DFT results

LiReO4 in Cmcm
functional: optB86b-vdW
enthalpy of formation: -1.97 eV/atom
expt.: LiReO4 (phase not stated): formation enthalpy = -1060.4 kJ/mol, or -1.8317 eV/atom (298.15 K)

Sb2Te2Se in R3m
functional: r2SCAN+D4
enthalpy of formation: -0.16 eV/atom

CrF4 in I41
functional: r2SCAN+U
enthalpy of formation: -2.55 eV/atom
expt.: CrF4 (phase not stated): formation enthalpy = -286.5 kcal/mol (298 K)

NiO(OH) in P21/c
functional: r2SCAN+U
enthalpy of formation: -1.01 eV/atom
expt.: NiO(OH) (phase not stated): formation enthalpy = -391.2 kJ/mol (298 K)

PtTl3I in Pm-3m
functional: r2SCAN+rVV10
enthalpy of formation: -0.40 eV/atom

Sc6NiSi2 in P-62m
functional: DFT-PBE
enthalpy of formation: -0.51 eV/atom

Na2Ru(OH)6 in P-1
functional: r2SCAN+rVV10
enthalpy of formation: -1.28 eV/atom

LiMnPd2O4 in Cccm
functional: DFT-HSE06
enthalpy of formation: -1.26 eV/atom